DFT results

At the DD-RSH-CAM level, Si at an interstitial site in ordered ZnSe0.25S0.75 [P-43m] (alloy with ordered site occupancies) (remark: a lower state may be missing; this method missed its lab check) shows a transition level above valence band (+2/0) of 2.11 eV and a transition level below conduction band (+2/0) of 1.60 eV.

According to r2SCAN+rVV10//rev-vdW-DF2, solid Ti(C15H21N3Si)(NMe2)2 (C15H21N3Si has SMILES Cc1c(C)c(C)[c-]([Si](C)(C)[N-]c2ncccn2)c1C) (molecular solid crystallizing in P21/c, primitive cell containing 8 formula units) (remark: the same calculation in rev-vdW-DF2 missed its lab check on differences between like compounds) has a static sublimation energy (no vibrations) of 143.2 kJ/mol and a sublimation enthalpy at 298 K (estimated as the static energy minus 2RT) of 138.2 kJ/mol.

At the HSE06 ΔSCF level, a Si atom (bonded to 3 Si at 2.32 to 2.36 Å and 1 Ge at 2.41 Å; 3.8 Å from the defect's centre; 7.7 Å into the Si0.75Ge0.25 from the interface) at a Ge vacancy (charge -2; 7.7 Å into the Si0.75Ge0.25 from the interface) in a stack of SiO2 on (001)-oriented Si0.75Ge0.25 strained to match the silicon lattice (remark: atoms' shifts narrowly missed their lab check; one small model of the interface; the alloy is an ordered stand-in; the frozen core made Si's shifts 12% too large in test molecules) shows a core-level Si 2p binding-energy shift (relative to the mean line inside the Si0.75Ge0.25 without the defect) of -0.82 eV.

At the r2SCAN+rVV10 level, layered hexagonal (held flat) AlN with Sr on 12.5% of the cation sites and Hf on 12.5% of the cation sites (stress-free, one quasi-random Al36Sr6Hf6N48 cell) shows a mean Bader charge of Al of 2.50 e, a mean Bader charge of Hf of 2.35 e, a mean Bader charge of Sr of 1.40 e and a mean Bader charge of N of -2.34 e.

According to RPBE, O at an interstitial site next to Si at a substitutional site in diamond-cubic germanium (at the experimental lattice constant, q = 0, point group Cs) has a bond length O-Si (at the defect, 64-site cell, one k-point) of 1.629 Å.

At the LDA + Kubo-Greenwood on PBEsol geometries level, randomly distributed substitutional Mo on Ti sites in titanium disilicide (TiSi2) [Fddd] (concentration 36% on the titanium sublattice, 11.9 per 100 sites overall, frozen ions, orientationally averaged) shows a residual resistivity of 105 μΩ cm and a residual resistivity per defect concentration of 8.8 μΩ cm per % of sites.

At the HSE06 level, a regular Ge-Ge bond with added 2 H near the interface of nitrided GeO2 on Ge(001) (1.1 Å from interface 2 on the Ge side) (remark: one site in one model; shallow levels aren't counted; the passivant doesn't stay bonded at the defect; its depth differs with its charge) shows a stable charge with the Fermi level at the VBM of Ge of 2 e and a stable charge with the Fermi level at the CBM of Ge of 0.00 e.

According to DD-r2SCAN, Mn on the B site in cubic boron arsenide [F-43m] (lowest-energy structure taken separately for each charge) (remark: not checked against measurements) has a transition level above valence band (+1/0) of 0.08 eV, a pressure coefficient of the transition level's height above the valence band (+1/0) of 3 meV/GPa and a pressure coefficient of the transition level's depth below the conduction band (+1/0) of -10 meV/GPa.

According to rev-vdW-DF2, the band of the Si-O stretch of OH bonded to Si (2 modes per cell) at the reacting site before the step O-H* + MoO2Cl2 → O-MoO2Cl* + HCl on Si(100)-(2×1) with 0.5 ML OH and 0.5 ML H (one of each on every dimer, OH all on one side of the row) (supercell cross-section 1.2 nm²) has a mean length of the stretching bonds of 1.685 Å.

According to r2SCAN, an O atom (bonded to 2 Ga and 1 Zn; 3.36 Å from the defect) at two interstitial H from a split H2 (charge 0; as one H on metal and a hydroxyl; the metals nearest to either H are In at 1.9 Å, Zn at 2.4 Å, Zn at 2.4 Å, Zn at 2.5 Å and Zn at 2.5 Å) in amorphous In-Ga-Zn oxide (In:Ga:Zn = 2:1:2) (remark: not checked against measurements; a learned potential made the glass; with the core hole its sign may differ) has an initial-state O 1s binding-energy shift (relative to its element's mean in the defect-free film) of -0.11 eV and an initial-state O 1s binding-energy shift (relative to the same atom without the defect) of -0.02 eV.

According to r2SCAN on HSE06 geometries, a N vacancy next to Sc on the Al site in w-aluminum nitride (charge +2, spin 1/2, about Cs symmetry, nucleus: Sc with 3 N at 2.01 to 2.06 Å, part of the defect and with the most spin) (remark: not checked against measurements) has a quadrupole coupling eQVzz/h of ⁴⁵Sc of -29.2 MHz.

According to r2SCAN on HSE06 geometries, a Ga vacancy next to S on the N site in wurtzite gallium(III) nitride [P63mc] (charge -1, spin 1/2, about C1 symmetry, nucleus: Ga with 3 N at 1.92 to 1.94 Å and 1 S at 2.27 Å, 5.27 Å from the atom with the most spin) has a quadrupole coupling eQVzz/h of ⁶⁹Ga of 22.8 MHz and a net spin on the atom (in its Voronoi cell) of 0.007 electrons.

At the rev-vdW-DF2 level, gaseous Ru(C5Me5)(CO)2Cl (derived from the crystal (space group P-1, 2 formula units per primitive cell), ordered approximation to a disordered crystal) shows a dipole moment of 7.49 D, a lowest harmonic wavenumber of 17 cm-1, a mean Ru-Cl bond length of 2.406 Å and a mean Ru-C bond length of 2.151 Å.

At the HSE06 level, Pd on Ti's site in tetragonal PbTiO3 [P4mm] shows a distance from the Pd atom to its nearest neighbour, O (charge 0) of 1.93 Å, a displacement of the Pd atom from the lattice site (charge 0) of 0.36 Å, a distance from the Pd atom to its nearest neighbour, O (charge -1) of 2.01 Å, a displacement of the Pd atom from the lattice site (charge -1) of 0.19 Å, a distance from the Pd atom to its nearest neighbour, O (charge -2) of 2.01 Å and a displacement of the Pd atom from the lattice site (charge -2) of 0.25 Å.

According to r2SCAN, the 60 In atoms in amorphous In-Zn oxide (In:Zn = 5:1) (defect-free, quenched sample 3) (remark: not checked against measurements; a learned potential made the glass) has a standard deviation over atoms of the initial-state In 1s shift of 0.31 eV, a lowest initial-state In 1s binding-energy shift (relative to their mean) of -0.71 eV and a highest initial-state In 1s binding-energy shift (relative to their mean) of 0.60 eV.

At the PBEsol on HSE06 geometries level, Al on Zr's site next to Ga on Zr's site in monoclinic ZrO2 [P21/c] (charge -1, spin 1/2, about C1 symmetry, nucleus: O with 1 Al at 1.95 Å and 2 Zr at 2.04 to 2.05 Å, 2.38 Å from the atom with the most spin) (remark: this charge is never the stable one) shows an isotropic ¹⁷O hyperfine coupling a of -18.1 MHz, an axial ¹⁷O hyperfine coupling b (A∥ = a + 2b) of -23.7 MHz, a quadrupole coupling eQVzz/h of ¹⁷O of -1.79 MHz and a net spin on the atom (in its Voronoi cell) of 0.150 electrons.

At the PBEsol level, the band of the Si-N stretch of NH2 bonded to Si (mixed with the motion of the slab's own bonds; rock of NH2 bonded to Si; 8 modes per cell) at the reacting site after the step N-H* + MoCl5 → N-MoCl4* + HCl on β-phase Si3N4 (0001) surface with areal densities of 6.0 NH2/nm² and 6.0 NH/nm² (supercell cross-section 1.5 nm²) (remark: other bonds also changed, which the equation doesn't show; the product may have lower forms) shows a mean length of the stretching bonds of 1.717 Å.

According to PBEsol ΔSCF on r2SCAN+rVV10 geometries, a surface Ga atom (bonded to 3 O, and to O of the adsorbate; 1.5 Å below the adsorbate-free surface's top heavy atom) beside the adsorbed product of the step O-SnBr3* + H2O → O-SnBr2(OH)* + HBr (earlier: SnBr4 binds at O-H and loses Br as HBr) on amorphous InGaZnO4 with 6.9 OH per nm² (coverage 0.86 per nm²) (remark: its lab check passed, but had no case like this; one small patch, and a learned potential made the glass; the surface is metastable, as it has a lower form; its calibration, in a metal, may not carry over; the product may have lower forms) has a core-level Ga 2p3/2 binding energy (from the vacuum level of the adsorbate-free surface, calibrated to one measured line) of 1122.25 eV.

According to TASK, an O vacancy with 2 N in place of 2 O beside it near the interface of amorphous HfO2 on monolayer WS2 (1.1 Å from interface 1 on the amorphous HfO2 side) (remark: one site in one model; a metastable level in HSE06; involves a charge at which two N have bonded as N2 or its anion; a nearby site is lower; a lower state of another sort isn't counted; includes a wider rearrangement of the stack; the same calculation in HSE06 missed its lab check) has a transition level above valence band of monolayer WS2 (+3/+2) of 1.26 eV.

At the LDA on rescaled PBEsol geometries level, the solute element Fe at the (111)-oriented free surface of platinum (Pt) [Fm-3m] (Fe dopant occupying a surface Pt lattice site in the middle of the terrace, one dopant per 8.3 Å step length, non-reconstructed (332) vicinal slab, 12.8 Å terraces, close-packed B-step with a triangular microfacet) shows a magnetic moment of Fe of 3.1 μB.

According to HSE06 on r2SCAN geometries, an O atom (neighbours Ga at 1.75 Å (which has 3 O), Ga at 1.81 Å (4 O); 2.66 Å from the defect) at an O vacancy (charge +2; the missing O was bonded to 3 Ga; nearest metals Ga at 2.4 Å, Ga at 2.5 Å, Ga at 2.7 Å, Ga at 3.1 Å and Ga at 3.7 Å) in Ga2O3 with an amorphous structure (remark: such values missed their lab check; a learned potential made the glass; includes a lasting rearrangement of the glass; the sign means little, as η is near 1) has a quadrupole coupling C_Q of ¹⁷O of 5.08 MHz and a field-gradient asymmetry η of 0.92.

At the LDA level, wurtzite GaN with 8.33% Zn and 8.33% Zr on the cation sublattice ((0001) thin film under +2% biaxial strain, one quasirandom Ga40Zn4Zr4N48 supercell, monodomain state) (remark: the same calculation in r2SCAN+rVV10 missed its lab check) shows a piezoelectric constant d33,f of a clamped film (along its normal) of 5.20 pm/V.

According to r2SCAN, interstitial C in MoN [Pnma] (another low site, C takes a site of N and pushes that atom out, C next to 6 Mo, host N displaced off the lattice sites, 0.07 Å from the nearest ideal N site) (remark: rough, from a coarse k-mesh) has a relaxation volume of 11.0 Å³.

According to PBEsol on HSE06 geometries, Y on Hf's site next to Zr on Hf's site in monoclinic HfO2 [P21/c] (charge 0, spin 1/2, about C1 symmetry, nucleus: Hf with 7 O at 2.05 to 2.18 Å, 2.16 Å from the atom with the most spin) (remark: the isotropic part lacks core polarization) has an isotropic ¹⁷⁷Hf hyperfine coupling a of -11.9 MHz and an axial ¹⁷⁷Hf hyperfine coupling b (A∥ = a + 2b) of -0.29 MHz.

At the r2SCAN level, Si on the La site next to Hf on the La site in hexagonal lanthana (charge state +2) shows a Bader charge of O (one atom 0.9 Å from the defect's centre) of -1.53 e, a Bader charge of O (one atom 2.1 Å from the defect's centre) of -1.55 e, a Bader charge of O (mean over 2 atoms 2.5 Å from the defect's centre) of -1.37 e, a Bader charge of O (mean over 2 atoms 2.9 Å from the defect's centre, the lower in value of 2 sorts there) of -1.55 e, a Bader charge of O (mean over 2 atoms 2.9 Å from the defect's centre, the higher in value of 2 sorts there) of -1.41 e and a Bader charge of La (mean over 2 atoms 3.2 Å from the defect's centre) of 2.10 e.

According to ωB97M-V/SMD//B3LYP-D4 with 12 explicit outer waters, [Sr(C6H5O7)(OH)(H2O)4]²⁻ in aqueous solution (square antiprismatic, singlet, ligand bound by 1 alcohol OH and 2 carboxyl O, protonated at coordinated alcohol O; ligand, in any protonation state: citrate) has a total intrinsic atomic orbital charge on the outer waters of -0.42 e.

According to PBEsol, Mg grain boundary diffusion along the Σ9 (221)[1-10] symmetric tilt boundary in fcc Cu (remark: the same calculation in r2SCAN missed its lab check) has an activation energy including any defect formation (along [1-10]) of 0.88 eV and an activation energy including any defect formation (along [11-4]) of 1.37 eV.

According to rev-vdW-DF2//r2SCAN+rVV10, NH2 adsorbed on the hydroxylated (110) surface of rutile SnO2 carrying 4.7 terminal and 4.7 bridging OH per nm² (coverage 0.78 per nm², reacted: NOH3 (with OH from the surface, on Sn)) (remark: not checked against measurements; electrons probably enter the slab's conduction band, so it's sensitive to the cell and method; depends on the slab's thickness; other products may be lower) has a reactive adsorption energy from the gas (negative if exothermic) of -1.23 eV.

At the LAK on r2SCAN geometries level, an O atom (bonded to 2 In and 2 Ga; 3.60 Å from the defect) at interstitial H (charge -1; as H on metal; nearest metals In at 1.8 Å, Ga at 2.4 Å, Ga at 2.9 Å, In at 2.9 Å and Zn at 3.0 Å) in amorphous In-Ga-Zn oxide (In:Ga:Zn = 3:2:1) (remark: such values missed their lab check; a learned potential made the glass; usually not the lowest form at this charge) shows a quadrupole coupling C_Q of ¹⁷O of -2.16 MHz.

At the PBEsol with a finer k-mesh on r2SCAN+rVV10 geometries level, the short-circuited W(110)/Pca2_1-ZrO2(001)/W(110) heterostructure (8 cation planes thick, bcc W strained to fit the film, abrupt single-domain model, polarization counted from cubic fluorite, with 1 O added for each outermost cation at its top interface) (remark: not checked against measurements) shows an energy difference between the polarities (polarized up minus down) of -0.04 J/m².

According to RPBE ΔSCF on r2SCAN+rVV10 geometries, a surface Ta atom (bonded to 10 Ta, and to O of the adsorbate; 0.1 Å above the adsorbate-free surface's top heavy atom; one of 2 alike) beside intact adsorbed iPrOH on bare Ta(110) (coverage 0.81 per nm²) (remark: at best metastable, as a reacted form is lower) has a core-level Ta 4f7/2 binding energy (from the Fermi level, calibrated to one measured line) of 22.06 eV and a core-level Ta 4f7/2 binding-energy shift (relative to the substrate's own line) of 0.49 eV.

According to RPBE//r2SCAN+rVV10, the reaction Al* + F* + H(Me2amd)(g) → Al(Me2amd)* + HF(g) (Me2amd = N,N'-dimethylacetamidinate) at a top Al atom (originally bonded to 6 F) on sixfold-coordinated site on the α-AlF3 (01-12) surface (1.92 nm^2 surface supercell) (remark: not checked against measurements) has a reaction energy of the ligand's uptake of 0.23 eV.